Relaxed structures from a DFT study of Sb substituting for Cu at the Σ9 (221)[1-10] symmetric tilt grain boundary in fcc Cu; one Sb atom per 0.39 nm² of boundary, pulled along its normal at 0 K with the lateral lattice held, 80-site bicrystal 5.1 Å across at its narrowest with boundaries 12 Å apart

They can include metastable forms, forms that only their symmetry keeps from distorting, and reference structures, such as a clean host or a free molecule. Many lattices were held, and may come from another functional. Learned potentials proposed many of the starting structures, and made any amorphous part.

A periodic cell (78 Cu and 2 Sb atoms), relaxed in PBEsol with the lattice held, which leaves a tensile stress of 10.9 GPa along z:
80
Lattice="5.0476 0 0 2.5238 7.5715 0 0 0 26.4893" pbc="T T T"
Cu 2.511 0.734 0.616
Cu 5.036 0.711 0.618
Sb 2.508 5.361 1.163
Cu 1.237 2.831 1.264
Cu 3.785 2.83 1.266
Cu 5.034 4.958 1.921
Cu 3.793 7.15 2.626
Cu 6.276 7.149 2.626
Cu 2.51 1.666 3.164
Cu 5.038 1.668 3.168
Cu 1.256 3.763 3.812
Cu 3.773 3.759 3.812
Cu 5.038 5.861 4.442
Cu 2.515 5.876 4.49
Cu 1.253 0.412 5.07
Cu 3.78 0.415 5.065
Cu 2.519 2.516 5.671
Cu 5.039 2.514 5.681
Cu 3.779 4.619 6.305
Cu 6.303 4.617 6.292
Cu 2.518 6.731 6.94
Cu 5.043 6.729 6.928
Cu 1.259 1.264 7.55
Cu 3.779 1.262 7.561
Cu 2.518 3.362 8.167
Cu 5.045 3.365 8.162
Cu 6.307 5.472 8.743
Cu 3.784 5.487 8.791
Cu 2.524 0.018 9.42
Cu 5.042 0.015 9.42
Cu 1.259 2.11 10.063
Cu 3.787 2.111 10.067
Cu 2.545 4.198 10.608
Cu 5.028 4.198 10.609
Cu 3.787 6.391 11.311
Cu 2.513 0.947 11.963
Cu 5.06 0.946 11.966
Sb 6.313 5.987 12.068
Cu 3.786 3.041 12.62
Cu 1.262 3.065 12.618
Cu 2.558 7.053 14.096
Cu 5.013 7.061 14.093
Cu 3.784 4.76 14.549
Cu 6.31 4.763 14.558
Cu 2.525 2.543 14.862
Cu 5.043 2.547 14.867
Cu 1.259 0.6 15.926
Cu 3.785 0.591 15.929
Cu 2.524 5.979 16.441
Cu 5.042 5.979 16.437
Cu 3.782 3.787 16.924
Cu 6.308 3.787 16.926
Cu 2.521 1.752 17.73
Cu 5.045 1.754 17.73
Cu 3.781 7.178 18.341
Cu 6.305 7.175 18.335
Cu 5.041 5.049 18.874
Cu 2.519 5.05 18.879
Cu 1.258 2.96 19.543
Cu 3.778 2.96 19.538
Cu 2.518 0.824 20.18
Cu 5.038 0.824 20.175
Cu 3.779 6.309 20.849
Cu 6.301 6.307 20.844
Cu 2.515 4.18 21.384
Cu 5.039 4.177 21.379
Cu 1.251 2.029 21.987
Cu 3.775 2.032 21.987
Cu 2.514 -0.001 22.801
Cu 7.56 7.571 22.798
Cu 3.777 5.376 23.284
Cu 6.296 5.376 23.28
Cu 2.511 3.189 23.789
Cu 5.037 3.18 23.792
Cu 1.254 1.238 24.861
Cu 3.771 1.243 24.868
Cu 2.51 6.59 25.164
Cu 5.035 6.594 25.172
Cu 3.807 4.288 25.626
Cu 6.262 4.299 25.623

A periodic cell (78 Cu and 2 Sb atoms), relaxed in PBEsol with the lattice held, which leaves a tensile stress of 13.5 GPa along z:
80
Lattice="5.0476 0 0 2.5238 7.5715 0 0 0 27.2183" pbc="T T T"
Cu 2.516 0.724 0.64
Cu 5.04 0.692 0.647
Sb 2.512 5.348 1.109
Cu 1.241 2.83 1.338
Cu 3.786 2.827 1.343
Cu 5.038 4.918 2.112
Cu 3.79 7.106 2.714
Cu 6.289 7.106 2.714
Cu 2.514 1.638 3.254
Cu 5.042 1.646 3.253
Cu 1.259 3.724 3.978
Cu 3.775 3.72 3.978
Cu 5.042 5.843 4.591
Cu 2.519 5.854 4.644
Cu 1.255 0.406 5.192
Cu 3.784 0.409 5.186
Cu 2.521 2.502 5.844
Cu 5.042 2.5 5.857
Cu 3.782 4.611 6.498
Cu 6.306 4.609 6.482
Cu 2.521 6.745 7.109
Cu 5.045 6.743 7.093
Cu 1.261 1.283 7.734
Cu 3.782 1.281 7.747
Cu 2.519 3.373 8.405
Cu 5.048 3.377 8.398
Cu 6.308 5.5 8.947
Cu 3.785 5.511 9
Cu 2.527 0.063 9.613
Cu 5.043 0.059 9.613
Cu 1.26 2.137 10.339
Cu 3.789 2.144 10.338
Cu 2.537 4.249 10.876
Cu 5.035 4.248 10.876
Cu 3.787 6.436 11.48
Cu 2.515 0.955 12.249
Cu 5.06 0.952 12.253
Sb 6.312 6.004 12.483
Cu 1.261 3.091 12.941
Cu 3.786 3.058 12.949
Cu 5.019 7.146 14.548
Cu 2.54 7.133 14.556
Cu 3.778 4.787 15.004
Cu 6.304 4.797 14.973
Cu 2.521 2.551 15.211
Cu 5.04 2.559 15.226
Cu 1.255 0.66 16.418
Cu 3.78 0.659 16.431
Cu 2.52 6.003 16.909
Cu 5.04 6.004 16.902
Cu 3.78 3.785 17.378
Cu 6.307 3.786 17.36
Cu 2.517 1.774 18.275
Cu 5.045 1.776 18.274
Cu 3.782 7.18 18.846
Cu 6.305 7.177 18.84
Cu 2.52 5.048 19.389
Cu 5.042 5.044 19.38
Cu 1.259 2.97 20.102
Cu 3.78 2.969 20.096
Cu 2.521 0.811 20.716
Cu 5.041 0.809 20.71
Cu 3.782 6.305 21.426
Cu 6.304 6.301 21.418
Cu 2.52 4.174 21.97
Cu 5.043 4.171 21.965
Cu 1.256 2.004 22.539
Cu 3.784 2.006 22.538
Cu 5.044 7.565 23.428
Cu 7.565 7.564 23.446
Cu 3.784 5.348 23.907
Cu 6.304 5.348 23.9
Cu 2.521 3.123 24.381
Cu 5.045 3.122 24.393
Cu 1.261 1.219 25.578
Cu 3.78 1.228 25.593
Cu 2.52 6.554 25.835
Cu 5.046 6.565 25.805
Cu 3.806 4.208 26.263
Cu 6.285 4.221 26.254

A periodic cell (78 Cu and 2 Sb atoms), relaxed in PBEsol with the lattice held, which leaves a tensile stress of 15.3 GPa along z:
80
Lattice="5.0476 0 0 2.5238 7.5715 0 0 0 27.9474" pbc="T T T"
Cu 5.043 0.641 0.7
Cu 2.519 0.692 0.676
Sb 2.516 5.27 1.094
Cu 1.246 2.786 1.438
Cu 3.788 2.782 1.442
Cu 5.042 4.854 2.281
Cu 3.787 7.043 2.808
Cu 6.3 7.042 2.809
Cu 2.516 1.589 3.36
Cu 5.044 1.602 3.353
Cu 1.261 3.674 4.144
Cu 3.777 3.671 4.141
Cu 5.043 5.813 4.738
Cu 2.52 5.823 4.8
Cu 1.255 0.389 5.322
Cu 3.783 0.393 5.315
Cu 2.521 2.484 6.019
Cu 5.041 2.481 6.035
Cu 3.78 4.601 6.69
Cu 6.304 4.6 6.673
Cu 2.52 6.754 7.279
Cu 5.042 6.752 7.261
Cu 1.259 1.301 7.917
Cu 3.778 1.299 7.933
Cu 2.515 3.39 8.638
Cu 5.045 3.393 8.63
Cu 3.78 5.541 9.213
Cu 6.303 5.532 9.151
Cu 2.523 0.112 9.811
Cu 5.04 0.11 9.809
Cu 1.256 2.181 10.601
Cu 3.783 2.194 10.593
Cu 2.524 4.313 11.142
Cu 5.036 4.312 11.143
Cu 3.781 6.5 11.672
Cu 2.512 0.999 12.513
Cu 5.054 0.996 12.517
Sb 6.308 6.085 12.859
Cu 1.258 3.141 13.248
Cu 3.781 3.092 13.272
Cu 2.521 7.177 15.043
Cu 5.024 7.195 15.031
Cu 6.297 4.84 15.371
Cu 2.513 2.563 15.539
Cu 3.771 4.811 15.471
Cu 5.037 2.573 15.559
Cu 1.251 0.74 16.905
Cu 3.775 0.746 16.925
Cu 2.515 6.028 17.382
Cu 5.04 6.03 17.372
Cu 3.777 3.786 17.837
Cu 6.304 3.772 17.752
Cu 2.512 1.807 18.823
Cu 5.044 1.809 18.821
Cu 3.782 7.185 19.339
Cu 6.304 7.182 19.335
Cu 2.519 5.045 19.894
Cu 5.044 5.037 19.878
Cu 1.259 2.981 20.676
Cu 3.779 2.98 20.666
Cu 2.523 0.79 21.241
Cu 5.043 0.789 21.231
Cu 3.782 6.3 22.018
Cu 6.306 6.293 22.002
Cu 2.522 4.159 22.569
Cu 5.044 4.156 22.564
Cu 1.257 1.962 23.087
Cu 3.789 1.965 23.085
Cu 5.048 7.552 24.057
Cu 7.569 7.567 24.142
Cu 3.785 5.313 24.529
Cu 6.31 5.314 24.519
Cu 2.527 3.031 24.979
Cu 5.05 3.036 24.999
Cu 1.264 1.196 26.331
Cu 3.787 1.207 26.352
Cu 5.053 6.532 26.429
Cu 2.527 6.505 26.527
Cu 3.8 4.151 26.874
Cu 6.303 4.169 26.863

A periodic cell (78 Cu and 2 Sb atoms), relaxed in PBEsol with the lattice held, which leaves a tensile stress of 13.5 GPa along z:
80
Lattice="5.0476 0 0 2.5238 7.5715 0 0 0 28.6765" pbc="T T T"
Cu 2.496 0.697 0.142
Cu 5.017 0.668 0.158
Sb 2.469 4.635 1.205
Cu 1.224 2.108 1.964
Cu 3.753 2.109 1.963
Cu 4.996 4.534 2.204
Cu 3.763 7.114 2.248
Cu 6.285 7.115 2.248
Cu 2.5 1.062 3.966
Cu 5.022 1.095 3.973
Cu 1.238 3.482 4.161
Cu 3.765 3.479 4.17
Cu 2.511 5.95 4.296
Cu 5.034 5.961 4.311
Cu 3.768 7.567 5.963
Cu 6.299 7.568 5.966
Cu 2.512 2.427 6.15
Cu 5.036 2.431 6.167
Cu 3.778 4.864 6.328
Cu 6.304 4.863 6.318
Cu 2.517 6.49 7.994
Cu 5.043 6.488 7.985
Cu 1.261 1.35 8.145
Cu 3.785 1.354 8.162
Cu 2.522 3.784 8.346
Cu 5.053 3.785 8.35
Cu 3.787 5.391 10.001
Cu 6.309 5.402 10.018
Cu 2.532 0.302 10.142
Cu 5.059 0.299 10.152
Cu 1.275 2.686 10.339
Cu 3.798 2.718 10.346
Cu 2.535 4.237 12.065
Cu 5.057 4.237 12.065
Cu 3.826 6.818 12.108
Cu 2.544 1.672 12.349
Cu 5.073 1.673 12.348
Sb 6.353 6.717 13.104
Cu 1.278 3.111 14.155
Cu 3.799 3.081 14.171
Cu 2.512 6.881 15.637
Cu 5.068 6.883 15.636
Cu 6.314 4.726 16.144
Cu 3.788 4.729 16.162
Cu 2.526 2.581 16.517
Cu 5.053 2.581 16.522
Cu 1.263 0.547 17.436
Cu 3.787 0.567 17.461
Cu 2.525 5.97 18.046
Cu 5.047 5.97 18.043
Cu 3.783 3.797 18.588
Cu 6.308 3.801 18.575
Cu 2.517 1.73 19.299
Cu 5.049 1.731 19.301
Cu 6.305 7.181 19.946
Cu 3.783 7.18 19.952
Cu 2.519 5.052 20.524
Cu 5.04 5.05 20.519
Cu 1.254 2.947 21.165
Cu 3.777 2.943 21.165
Cu 2.515 0.834 21.824
Cu 5.037 0.831 21.825
Cu 3.776 6.3 22.473
Cu 6.298 6.299 22.467
Cu 2.511 4.168 23.044
Cu 5.033 4.169 23.039
Cu 1.243 2.047 23.686
Cu 3.775 2.047 23.689
Cu 7.555 7.548 24.416
Cu 5.033 7.553 24.403
Cu 3.769 5.379 24.947
Cu 6.291 5.379 24.943
Cu 2.506 3.209 25.526
Cu 5.03 3.229 25.551
Cu 1.241 1.196 26.47
Cu 3.767 1.197 26.475
Cu 2.503 6.623 26.847
Cu 5.028 6.62 26.828
Cu 3.748 4.464 27.351
Cu 6.304 4.465 27.351

A periodic cell (78 Cu and 2 Sb atoms), relaxed in PBEsol with the lattice held, which leaves a tensile stress of 15.0 GPa along z:
80
Lattice="5.0476 0 0 2.5238 7.5715 0 0 0 29.4055" pbc="T T T"
Cu 2.491 0.645 0.177
Cu 5.012 0.577 0.213
Sb 2.449 4.562 1.248
Cu 1.219 2.054 2.074
Cu 3.744 2.054 2.073
Cu 4.981 4.501 2.349
Cu 3.758 7.076 2.362
Cu 6.283 7.072 2.362
Cu 2.497 1.037 4.109
Cu 5.018 1.067 4.115
Cu 3.759 3.448 4.321
Cu 1.233 3.451 4.307
Cu 2.512 5.935 4.447
Cu 5.033 5.944 4.456
Cu 3.768 7.559 6.133
Cu 6.298 7.557 6.135
Cu 2.511 2.417 6.319
Cu 5.036 2.421 6.334
Cu 3.78 4.859 6.493
Cu 6.306 4.855 6.482
Cu 2.519 6.497 8.187
Cu 5.044 6.494 8.177
Cu 1.265 1.36 8.336
Cu 3.79 1.364 8.351
Cu 2.526 3.795 8.533
Cu 5.057 3.793 8.537
Cu 3.792 5.409 10.214
Cu 6.314 5.419 10.223
Cu 2.543 0.333 10.349
Cu 5.068 0.329 10.363
Cu 1.283 2.714 10.555
Cu 3.804 2.744 10.56
Cu 2.542 4.279 12.307
Cu 5.067 4.277 12.304
Cu 3.843 6.851 12.32
Cu 2.556 1.728 12.597
Cu 5.08 1.727 12.596
Sb 6.374 6.791 13.418
Cu 3.809 3.136 14.495
Cu 1.289 3.204 14.457
Cu 2.485 6.884 16.158
Cu 5.057 6.884 16.175
Cu 3.772 4.719 16.632
Cu 6.298 4.712 16.612
Cu 2.515 2.572 16.951
Cu 5.039 2.573 16.954
Cu 1.249 0.568 17.961
Cu 3.775 0.588 17.985
Cu 2.514 5.961 18.554
Cu 5.036 5.959 18.555
Cu 3.775 3.781 19.078
Cu 6.3 3.784 19.065
Cu 2.509 1.73 19.848
Cu 5.04 1.729 19.851
Cu 3.776 7.171 20.48
Cu 6.298 7.172 20.474
Cu 5.035 5.041 21.049
Cu 2.513 5.043 21.055
Cu 1.25 2.947 21.716
Cu 3.772 2.944 21.716
Cu 2.512 0.826 22.37
Cu 5.034 0.822 22.37
Cu 3.773 6.301 23.036
Cu 6.295 6.299 23.031
Cu 2.51 4.17 23.61
Cu 5.032 4.171 23.606
Cu 1.244 2.041 24.235
Cu 3.775 2.041 24.237
Cu 5.034 7.562 25.006
Cu 7.555 7.558 25.021
Cu 3.771 5.383 25.53
Cu 6.293 5.38 25.531
Cu 2.509 3.182 26.1
Cu 5.033 3.203 26.124
Cu 1.244 1.199 27.134
Cu 3.769 1.2 27.139
Cu 2.508 6.63 27.472
Cu 5.034 6.623 27.451
Cu 3.749 4.458 27.913
Cu 6.321 4.459 27.926

A periodic cell (78 Cu and 2 Sb atoms), relaxed in PBEsol with the lattice held, which leaves a tensile stress of 15.4 GPa along z:
80
Lattice="5.0476 0 0 2.5238 7.5715 0 0 0 28.3119" pbc="T T T"
Cu 2.52 0.711 0.702
Cu 5.042 0.647 0.75
Sb 2.515 5.227 1.103
Cu 1.25 2.756 1.608
Cu 3.784 2.754 1.607
Cu 5.042 4.858 2.35
Cu 3.784 7.042 2.846
Cu 6.303 7.041 2.848
Cu 2.517 1.56 3.501
Cu 5.044 1.573 3.492
Cu 1.26 3.678 4.217
Cu 3.777 3.675 4.215
Cu 5.043 5.825 4.797
Cu 2.52 5.833 4.857
Cu 1.254 0.374 5.442
Cu 3.784 0.376 5.435
Cu 2.521 2.488 6.097
Cu 5.041 2.486 6.113
Cu 3.781 4.618 6.75
Cu 6.305 4.618 6.735
Cu 2.52 6.747 7.394
Cu 5.043 6.746 7.379
Cu 1.259 1.31 8.005
Cu 3.78 1.307 8.02
Cu 2.516 3.42 8.687
Cu 5.046 3.422 8.68
Cu 3.781 5.536 9.338
Cu 6.304 5.529 9.28
Cu 2.523 0.12 9.906
Cu 5.041 0.117 9.904
Cu 1.257 2.226 10.619
Cu 3.783 2.24 10.61
Cu 2.521 4.319 11.298
Cu 5.041 4.318 11.301
Cu 3.784 6.507 11.774
Cu 2.518 1.048 12.493
Cu 5.049 1.045 12.492
Sb 6.312 6.147 13.043
Cu 1.259 3.135 13.408
Cu 3.782 3.064 13.465
Cu 2.51 7.08 15.365
Cu 5.031 7.094 15.355
Cu 6.294 4.793 15.575
Cu 2.508 2.512 15.722
Cu 5.038 2.522 15.744
Cu 3.768 4.746 15.775
Cu 1.249 0.736 17.174
Cu 3.772 0.741 17.198
Cu 2.508 5.984 17.675
Cu 5.041 5.986 17.664
Cu 1.254 3.691 17.92
Cu 3.774 3.765 18.16
Cu 2.507 1.784 19.116
Cu 5.045 1.788 19.112
Cu 3.78 7.165 19.62
Cu 6.302 7.165 19.616
Cu 2.518 5.023 20.179
Cu 5.045 5.011 20.15
Cu 1.256 2.964 20.975
Cu 3.779 2.964 20.956
Cu 2.52 0.775 21.537
Cu 5.042 0.776 21.52
Cu 6.305 6.26 22.241
Cu 3.777 6.271 22.267
Cu 2.521 4.146 22.866
Cu 5.042 4.146 22.865
Cu 1.254 1.96 23.383
Cu 3.791 1.963 23.378
Cu 5.05 7.516 24.236
Cu 5.046 0.052 24.551
Cu 3.78 5.334 24.808
Cu 6.316 5.335 24.796
Cu 2.527 3.026 25.288
Cu 5.05 3.028 25.31
Cu 1.261 1.257 26.747
Cu 5.055 6.606 26.663
Cu 3.792 1.268 26.77
Cu 2.528 6.547 26.892
Cu 3.795 4.238 27.134
Cu 6.31 4.251 27.122

A periodic cell (78 Cu and 2 Sb atoms), relaxed in PBEsol with the lattice held, which leaves a tensile stress of 14.5 GPa along z:
80
Lattice="5.0476 0 0 2.5238 7.5715 0 0 0 28.4942" pbc="T T T"
Cu 4.981 0.582 1.113
Cu 2.453 0.694 1.184
Sb 2.541 5.3 1.24
Cu 1.209 2.836 1.546
Cu 3.77 2.81 1.529
Cu 5.016 4.877 2.472
Cu 3.757 7.027 3.133
Cu 6.275 7.025 3.12
Cu 2.494 1.642 3.595
Cu 5.023 1.654 3.55
Cu 3.758 3.724 4.337
Cu 6.287 3.729 4.34
Cu 5.023 5.826 5.018
Cu 2.497 5.843 5.079
Cu 3.766 0.44 5.544
Cu 1.234 0.436 5.555
Cu 2.503 2.543 6.214
Cu 5.022 2.541 6.235
Cu 6.288 4.63 6.939
Cu 3.762 4.635 6.955
Cu 2.502 6.812 7.504
Cu 5.027 6.808 7.483
Cu 1.245 1.369 8.115
Cu 3.764 1.368 8.135
Cu 2.502 3.433 8.898
Cu 5.031 3.437 8.889
Cu 3.768 5.622 9.424
Cu 6.291 5.606 9.368
Cu 2.511 0.197 10.016
Cu 5.027 0.195 10.01
Cu 1.245 2.228 10.892
Cu 3.774 2.247 10.874
Cu 2.515 4.421 11.322
Cu 5.028 4.422 11.323
Cu 3.769 6.63 11.892
Cu 2.5 1.094 12.893
Cu 5.055 1.095 12.917
Sb 6.301 6.194 13.074
Cu 3.778 3.251 13.348
Cu 1.257 3.285 13.35
Cu 2.521 7.303 15.302
Cu 5.027 7.315 15.293
Cu 2.523 2.439 15.488
Cu 5.044 2.444 15.492
Cu 3.759 4.814 15.508
Cu 6.284 4.848 15.467
Cu 1.254 0.84 17.241
Cu 3.78 0.85 17.259
Cu 2.507 5.969 17.475
Cu 5.023 5.971 17.471
Cu 1.292 3.502 17.617
Cu 3.816 3.484 17.636
Cu 2.53 1.894 19.285
Cu 5.058 1.879 19.306
Cu 3.767 7.071 19.507
Cu 6.297 7.069 19.483
Cu 2.59 4.608 19.643
Cu 5.103 4.596 19.632
Cu 1.286 2.962 21.327
Cu 3.812 2.999 21.305
Cu 2.512 0.606 21.524
Cu 5.024 0.553 21.577
Cu 6.416 5.657 21.599
Cu 3.898 5.73 21.685
Cu 2.567 4.091 23.318
Cu 5.101 4.133 23.334
Cu 1.253 1.701 23.617
Cu 3.761 1.772 23.559
Cu 5.449 6.801 23.595
Cu 3.87 5.369 25.258
Cu 4.726 0.304 25.356
Cu 6.4 5.271 25.383
Cu 2.572 2.879 25.608
Cu 5.097 2.907 25.616
Cu 2.199 0.286 25.686
Cu 2.821 6.545 27.325
Cu 3.674 1.509 27.541
Cu 3.896 4.07 27.513
Cu 1.115 1.503 27.569
Cu 1.4 3.991 27.585

A periodic cell (78 Cu and 2 Sb atoms), relaxed in RPBE with the lattice held, which leaves a compressive stress of 2.7 GPa along z:
80
Lattice="5.2044 0 0 2.6022 7.8066 0 0 0 25.0568" pbc="T T T"
Cu 2.593 0.835 0.549
Cu 5.198 0.806 0.549
Cu 1.265 2.916 1.024
Cu 3.925 2.913 1.017
Sb 2.592 5.333 1.488
Cu 5.194 5.228 1.568
Cu 3.926 7.438 2.374
Cu 6.465 7.437 2.374
Cu 5.198 1.746 2.945
Cu 2.594 1.759 2.939
Cu 3.904 3.905 3.51
Cu 6.486 3.908 3.511
Cu 5.196 6.073 4.136
Cu 2.595 6.097 4.188
Cu 1.298 0.445 4.781
Cu 3.897 0.445 4.778
Cu 2.598 2.609 5.346
Cu 5.197 2.612 5.345
Cu 6.5 4.77 5.941
Cu 3.899 4.773 5.951
Cu 2.599 6.935 6.588
Cu 5.2 6.931 6.578
Cu 1.3 1.285 7.184
Cu 3.899 1.289 7.182
Cu 5.199 3.453 7.748
Cu 2.6 3.453 7.75
Cu 6.505 5.608 8.341
Cu 3.903 5.631 8.392
Cu 2.614 7.796 9.019
Cu 5.196 7.798 9.019
Cu 3.904 2.138 9.589
Cu 1.3 2.152 9.584
Cu 2.636 4.268 10.154
Cu 5.174 4.266 10.155
Sb 6.508 6.371 11.043
Cu 3.907 6.476 10.961
Cu 2.572 0.984 11.511
Cu 5.232 0.982 11.505
Cu 1.3 3.092 11.98
Cu 3.905 3.062 11.98
Cu 2.648 6.994 13.216
Cu 5.168 6.998 13.218
Cu 3.907 4.826 13.662
Cu 6.51 4.833 13.7
Cu 2.604 2.581 14.125
Cu 5.205 2.581 14.125
Cu 1.302 0.509 14.899
Cu 3.906 0.5 14.884
Cu 2.605 6.099 15.525
Cu 5.204 6.099 15.525
Cu 1.3 3.881 16.036
Cu 3.904 3.887 16.025
Cu 2.604 1.755 16.666
Cu 5.202 1.755 16.668
Cu 3.902 7.394 17.312
Cu 6.504 7.394 17.309
Cu 2.6 5.194 17.878
Cu 5.201 5.194 17.877
Cu 1.299 3.026 18.477
Cu 3.9 3.027 18.474
Cu 2.6 0.87 19.112
Cu 5.201 0.871 19.109
Cu 3.901 6.51 19.708
Cu 6.502 6.509 19.707
Cu 2.598 4.31 20.276
Cu 5.199 4.31 20.273
Cu 1.298 2.143 20.918
Cu 3.896 2.143 20.92
Cu 5.2 0.016 21.549
Cu 2.596 0.01 21.56
Cu 3.897 5.605 22.061
Cu 6.497 5.605 22.06
Cu 2.595 3.397 22.702
Cu 5.198 3.388 22.687
Cu 1.295 1.316 23.46
Cu 3.896 1.316 23.461
Cu 2.593 6.871 23.886
Cu 5.196 6.878 23.923
Cu 3.935 4.707 24.369
Cu 6.456 4.71 24.37

A periodic cell (78 Cu and 2 Sb atoms), relaxed in RPBE with the lattice held, which leaves a tensile stress of 2.1 GPa along z:
80
Lattice="5.2044 0 0 2.6022 7.8066 0 0 0 25.8085" pbc="T T T"
Cu 2.589 0.781 0.577
Cu 5.194 0.761 0.578
Cu 1.264 2.891 1.109
Cu 3.919 2.889 1.102
Sb 2.587 5.34 1.483
Cu 5.189 5.185 1.638
Cu 3.921 7.42 2.488
Cu 6.462 7.419 2.489
Cu 2.589 1.743 3.045
Cu 5.194 1.734 3.054
Cu 3.896 3.902 3.634
Cu 6.489 3.906 3.635
Cu 2.592 6.085 4.332
Cu 5.194 6.063 4.282
Cu 1.295 0.438 4.937
Cu 3.895 0.439 4.934
Cu 2.596 2.604 5.51
Cu 5.196 2.609 5.508
Cu 3.897 4.77 6.131
Cu 6.499 4.768 6.122
Cu 2.597 6.934 6.782
Cu 5.199 6.932 6.774
Cu 1.298 1.286 7.395
Cu 3.898 1.291 7.393
Cu 2.599 3.456 7.97
Cu 5.199 3.457 7.966
Cu 3.903 5.638 8.622
Cu 6.504 5.617 8.572
Cu 2.607 7.795 9.268
Cu 5.2 7.8 9.27
Cu 1.3 2.162 9.85
Cu 3.905 2.152 9.858
Cu 2.635 4.282 10.415
Cu 5.176 4.282 10.417
Cu 3.908 6.517 11.265
Sb 6.51 6.361 11.422
Cu 2.576 1.005 11.801
Cu 5.23 1.004 11.792
Cu 1.301 3.133 12.327
Cu 3.906 3.112 12.328
Cu 2.649 7.054 13.627
Cu 5.173 7.058 13.631
Cu 3.91 4.844 14.12
Cu 6.514 4.854 14.143
Cu 2.607 2.596 14.534
Cu 5.207 2.598 14.536
Cu 1.304 0.526 15.392
Cu 3.909 0.516 15.382
Cu 2.607 6.122 15.997
Cu 5.206 6.12 15.997
Cu 1.302 3.889 16.519
Cu 3.905 3.893 16.514
Cu 2.605 1.764 17.185
Cu 5.204 1.765 17.187
Cu 6.505 7.396 17.848
Cu 3.902 7.396 17.85
Cu 2.599 5.199 18.408
Cu 5.201 5.199 18.408
Cu 1.298 3.028 19.03
Cu 3.899 3.029 19.028
Cu 2.598 0.867 19.685
Cu 5.199 0.868 19.683
Cu 3.899 6.504 20.305
Cu 6.501 6.504 20.305
Cu 2.595 4.308 20.865
Cu 5.198 4.307 20.863
Cu 1.294 2.132 21.526
Cu 3.893 2.132 21.528
Cu 2.593 0.004 22.198
Cu 5.196 0.008 22.193
Cu 3.894 5.583 22.716
Cu 6.494 5.582 22.716
Cu 2.589 3.381 23.332
Cu 5.194 3.371 23.322
Cu 1.29 1.3 24.179
Cu 3.89 1.301 24.181
Cu 2.586 6.849 24.569
Cu 5.19 6.859 24.592
Cu 3.926 4.645 25.081
Cu 6.451 4.65 25.085

A periodic cell (78 Cu and 2 Sb atoms), relaxed in RPBE with the lattice held, which leaves a tensile stress of 5.6 GPa along z:
80
Lattice="5.2044 0 0 2.6022 7.8066 0 0 0 26.5602" pbc="T T T"
Cu 2.589 0.77 0.6
Cu 5.193 0.751 0.605
Cu 1.27 2.901 1.227
Cu 3.91 2.9 1.224
Sb 2.583 5.43 1.356
Cu 5.187 5.142 1.788
Cu 3.919 7.403 2.599
Cu 6.464 7.403 2.602
Cu 2.59 1.73 3.163
Cu 5.195 1.726 3.171
Cu 3.893 3.896 3.775
Cu 6.498 3.902 3.775
Cu 5.196 6.056 4.428
Cu 2.594 6.076 4.478
Cu 1.295 0.429 5.09
Cu 3.898 0.432 5.086
Cu 2.599 2.6 5.677
Cu 5.198 2.603 5.681
Cu 3.9 4.768 6.311
Cu 6.502 4.766 6.3
Cu 2.599 6.933 6.975
Cu 5.202 6.931 6.965
Cu 1.301 1.29 7.594
Cu 3.901 1.292 7.598
Cu 2.601 3.46 8.189
Cu 5.204 3.464 8.185
Cu 3.906 5.644 8.848
Cu 6.508 5.623 8.797
Cu 2.603 7.797 9.5
Cu 5.209 7.803 9.5
Cu 1.303 2.167 10.104
Cu 3.909 2.162 10.113
Cu 2.637 4.296 10.674
Cu 5.182 4.296 10.677
Cu 3.914 6.559 11.487
Sb 6.517 6.269 11.921
Cu 5.228 0.992 12.048
Cu 2.588 0.993 12.051
Cu 1.306 3.142 12.671
Cu 3.91 3.123 12.675
Cu 2.656 7.148 14.07
Cu 5.174 7.158 14.072
Cu 3.914 4.87 14.565
Cu 6.518 4.885 14.568
Cu 2.612 2.618 14.944
Cu 5.21 2.622 14.949
Cu 1.307 0.564 15.9
Cu 3.912 0.554 15.896
Cu 2.61 6.143 16.472
Cu 5.209 6.141 16.469
Cu 1.306 3.902 16.992
Cu 3.907 3.903 16.994
Cu 2.606 1.782 17.724
Cu 5.208 1.784 17.725
Cu 3.904 7.398 18.383
Cu 6.507 7.396 18.379
Cu 2.602 5.203 18.939
Cu 5.204 5.203 18.937
Cu 1.301 3.037 19.587
Cu 3.9 3.036 19.584
Cu 5.199 0.859 20.248
Cu 2.6 0.859 20.251
Cu 3.899 6.499 20.899
Cu 6.501 6.498 20.896
Cu 2.595 4.305 21.456
Cu 5.198 4.303 21.452
Cu 1.293 2.111 22.11
Cu 3.893 2.113 22.111
Cu 5.195 7.798 22.841
Cu 7.796 7.8 22.844
Cu 3.893 5.56 23.366
Cu 6.492 5.559 23.363
Cu 2.588 3.341 23.938
Cu 5.193 3.332 23.935
Cu 1.289 1.273 24.887
Cu 3.888 1.278 24.893
Cu 2.584 6.817 25.267
Cu 5.189 6.831 25.27
Cu 3.928 4.543 25.764
Cu 6.446 4.552 25.765
